Computed values

Calculations on HF attack on cyclic SiF2O(SiH2O) (a molecular model of strained SiO2) in aqueous solution with cleavage of the Si–O bond at SiF2-O (1 M etchant, 3 more waters treated explicitly, associative channel) with ωB97M-V/SMD//B3LYP-D4 (remark: this method missed its lab check) yield a free energy of the pre-reaction complex with respect to the isolated reactants at 25 °C of 32.2 kJ mol⁻¹, a free-energy difference at 25 °C (first intermediate, an adduct, minus separated reactants) of -25.9 kJ mol⁻¹, a ΔG‡ of TS2 measured from the separated reactants at 25 °C (Si–F formation with 2 H transfers) of 5.7 kJ mol⁻¹, a relative free energy at 25 °C of the adduct formed as the second intermediate, with the sum of the isolated reactants set to zero of -51.6 kJ mol⁻¹, a free energy of adduct intermediate IM3 with respect to the isolated reactants at 25 °C of -60.0 kJ mol⁻¹ and a ΔG‡ for Si-O bond cleavage via TS3 measured from the separated reactants at 25 °C of -49.7 kJ mol⁻¹.
With LC-ωPBE-D3(BJ)/SMD//B3LYP-D4, we obtain for Ga–P bond cleavage in Ga(OH)2(H2O)-PH2 (a cluster model of GaP) by HF2⁻ in aqueous solution (pathway with the entering group first bound to the metal, at 1 M etchant with 3 more explicit waters) (remark: this method missed its lab check; includes the metal's uptake of water; the metal may hold too few waters) a free energy of the pre-reaction complex with respect to the isolated reactants at 25 °C of -7.3 kJ mol⁻¹, a G(TS1) − G(separated reactants) for Ga–F bond formation with H transfer at 25 °C of 28.9 kJ mol⁻¹, a ΔG(INT1) at 25 °C relative to separated reactants (scissile bond intact, incoming non-water ligand coordinated to the metal) of -19.4 kJ mol⁻¹, a G_rel of the 2nd TS (H transfer, 25 °C, reference: reactants at infinite separation) of 26.6 kJ mol⁻¹, a Gibbs free energy change at 25 °C from the separated reactants to the second intermediate, with the bond intact and a new non-water ligand on the metal center of -2.9 kJ mol⁻¹ and a G_rel of the product complex (25 °C, reference: infinitely separated reactants) of -37.8 kJ mol⁻¹.
With ωB97M-V/SMD//B3LYP-D4, we obtain for the aqueous cleavage of the Si-N bond of Si(OSiH3)2(OH)-NHSiH3 (a cluster model of silicon oxynitride) by H3PO4 (3 further explicit waters, etchant at 1 mol/L, associative path) (remark: this method missed its lab check) a free energy of the pre-reaction complex with respect to the isolated reactants at 25 °C of 31.1 kJ mol⁻¹, a G(TS1) − G(separated reactants) for Si–O formation at 25 °C of 39.7 kJ mol⁻¹, a ΔG(separated reactants → intermediate adduct) at 25 °C of 11.5 kJ mol⁻¹, a G_rel(TS2) at 25 °C (Si–N bond rupture, isolated reactants = 0) of 16.6 kJ mol⁻¹ and a G_rel of the product complex (25 °C, reference: infinitely separated reactants) of -29.9 kJ mol⁻¹.
With ωB97M-V/SMD//B3LYP-D4, we obtain for the aqueous cleavage of the Ge-Ge bond of GeH3-GeH3 (a cluster model of germanium) by water (model with 3 extra explicit waters, reacting directly in pure water without forming an adduct) (remark: this method missed its lab check) a free energy of the pre-reaction complex with respect to the isolated reactants at 25 °C of 21.7 kJ mol⁻¹, a ΔG of the intermediate vs. separated reactants (bond broken, new group bound to the center, 25 °C) of 146.9 kJ mol⁻¹, a G_rel of the 2nd TS (H transfer, 25 °C, reference: reactants at infinite separation) of 149.2 kJ mol⁻¹ and a G_rel of the product complex (25 °C, reference: infinitely separated reactants) of 32.9 kJ mol⁻¹.
With ωB97M-V/C-PCM//B3LYP-D4, we obtain for H3O⁺-assisted Si–O bond scission of Si(OH)3-OH by aqueous H3PO4 (associative reaction path, 1 M etchant as a preformed complex, 3 added explicit waters) (remark: this method missed its lab check) a free energy of the pre-reaction complex with respect to the isolated reactants at 25 °C of 15.2 kJ mol⁻¹, a ΔG(separated reactants → intermediate adduct) at 25 °C of 42.9 kJ mol⁻¹, a G_rel(TS2) at 25 °C (Si–O bond rupture, isolated reactants = 0) of 47.9 kJ mol⁻¹ and a G_rel of the product complex (25 °C, reference: infinitely separated reactants) of 9.3 kJ mol⁻¹.
Calculations on B–O bond cleavage in B(OH)2-OSi(OH)3 (a borosilicate glass cluster model) by HF2⁻ in aqueous solution (1 M etchant, 3 more waters treated explicitly, associative channel) with DLPNO-CCSD(T)/CBS//B3LYP-D4 plus ωB97M-V/SMD solvation (remark: this method missed its lab check) yield a free energy of the pre-reaction complex with respect to the isolated reactants at 25 °C of 3.2 kJ mol⁻¹, a G(TS1) − G(separated reactants) for B–F bond formation with H transfer at 25 °C of 39.7 kJ mol⁻¹, a free-energy difference at 25 °C (first intermediate, an adduct, minus separated reactants) of 8.8 kJ mol⁻¹, a G_rel of the 2nd TS (H transfer, 25 °C, reference: reactants at infinite separation) of 23.6 kJ mol⁻¹, a relative free energy at 25 °C of the adduct formed as the second intermediate, with the sum of the isolated reactants set to zero of 13.5 kJ mol⁻¹ and a ΔG(isolated reactants → TS3) at 25 °C with B-O bond breaking and H transfer in TS3 of 37.5 kJ mol⁻¹.
With ωB97M-V/SMD//B3LYP-D4, we obtain for the aqueous cleavage of the Ge-Si bond of GeH(OH)2-SiH3 (a cluster model of SiGe) by F⁻ (3 further explicit waters, etchant at 1 mol/L, associative path) (remark: this method missed its lab check) a free energy of the pre-reaction complex with respect to the isolated reactants at 25 °C of 23.9 kJ mol⁻¹, a G(TS1) − G(separated reactants) for Ge–F formation at 25 °C of 42.7 kJ mol⁻¹, a free-energy difference at 25 °C (first intermediate, an adduct, minus separated reactants) of 31.0 kJ mol⁻¹, a G_rel(TS2) at 25 °C (Ge–Si bond rupture, isolated reactants = 0) of 131.1 kJ mol⁻¹, a Gibbs free energy of the second intermediate (bond cleaved, new group on the central atom) relative to the separated reactants at 25 °C of 124.3 kJ mol⁻¹ and a G(TS3, H transfer) − G(isolated reactants) at 25 °C of 129.4 kJ mol⁻¹.
With r2SCAN-D4/SMD//B3LYP-D4, we obtain for Si–O bond cleavage in Si(OH)3-OSi(OH)3 (a cluster model of SiO2) by HF2⁻ in aqueous solution (1 M etchant, 6 more waters treated explicitly, associative channel) (remark: this method missed its lab check) a free energy of the pre-reaction complex with respect to the isolated reactants at 25 °C of -13.3 kJ mol⁻¹, a G(TS1) − G(separated reactants) for Si–F formation at 25 °C of 33.5 kJ mol⁻¹, a ΔG(separated reactants → intermediate adduct) at 25 °C of 9.4 kJ mol⁻¹, a ΔG‡ of the second TS (Si–O scission with H transfer, 25 °C) measured from the separated reactants of 26.4 kJ mol⁻¹ and a G_rel of the product complex (25 °C, reference: infinitely separated reactants) of -8.5 kJ mol⁻¹.